Ga$_2$Ir$_2$Sr (Fddd, No. 70) was studied in r2SCAN, where its average atomic basin volume of strontium from Bader analysis equals 18.8 Å³, its average atomic basin volume of iridium from Bader analysis equals 25.6 Å³ and its average atomic basin volume of gallium from Bader analysis equals 16.0 Å³.
Within r²SCAN+rVV10, AgBaN (C2/m, No. 12) is found to have an average atomic basin volume of silver from Bader analysis of 26.9 Å³, an average atomic basin volume of barium from Bader analysis of 27.4 Å³ and an average atomic basin volume of nitrogen from Bader analysis of 15.6 Å³.
Within r2SCAN, HfNiScSi$_2$ (C2/m, No. 12) is found to have an average atomic basin volume of scandium from Bader analysis of 10.4 Å³, an average atomic basin volume of hafnium from Bader analysis of 15.4 Å³, an average atomic basin volume of nickel from Bader analysis of 15.0 Å³ and an average atomic basin volume of silicon from Bader analysis of 18.7 Å³.
Within r²SCAN+rVV10, C10H15Cl2N3Zn (P-1) is found to have an average atomic basin volume of nitrogen from Bader analysis of 11.8 Å³, an average atomic basin volume of hydrogen from Bader analysis of 6.4 Å³, an average atomic basin volume of zinc from Bader analysis of 10.9 Å³, an average atomic basin volume of carbon from Bader analysis of 9.4 Å³ and an average atomic basin volume of chlorine from Bader analysis of 33.8 Å³.
BaGaRhZn (R3m, No. 160) was studied in r2SCAN, where its average atomic basin volume of barium from Bader analysis equals 30.5 Å³, its average atomic basin volume of rhodium from Bader analysis equals 25.4 Å³, its average atomic basin volume of zinc from Bader analysis equals 19.7 Å³ and its average atomic basin volume of gallium from Bader analysis equals 20.0 Å³.
Within r2SCAN, V3Ru2Rh (P4/mmm) is found to have an average atomic basin volume of vanadium from Bader analysis of 9.4 Å³, an average atomic basin volume of ruthenium from Bader analysis of 17.7 Å³ and an average atomic basin volume of rhodium from Bader analysis of 17.9 Å³.
Within r2SCAN, Cd$_2$CsPb$_2$Rb$_3$ (Pm, No. 6) is found to have an average atomic basin volume of cesium from Bader analysis of 45.2 Å³, an average atomic basin volume of rubidium from Bader analysis of 35.5 Å³, an average atomic basin volume of cadmium from Bader analysis of 42.2 Å³ and an average atomic basin volume of lead from Bader analysis of 59.5 Å³.
Within r²SCAN+rVV10, S$_6$Sb$_2$Tl$_2$U (P$\bar{1}$, No. 2) is found to have an average atomic basin volume of thallium from Bader analysis of 30.2 Å³, an average atomic basin volume of uranium from Bader analysis of 19.9 Å³, an average atomic basin volume of antimony from Bader analysis of 22.8 Å³ and an average atomic basin volume of sulfur from Bader analysis of 30.0 Å³.